{"compound": "V2SnPbH2", "space_group": "Pmm2", "method": "PBEsol", "volume [Å³ per atom]": 12.9}
{"compound": "bismuth sodium titanate (NaBiTi2O6)", "space_group": "P4mm", "method": "r2SCAN", "volume [Å³ per atom]": 12.6}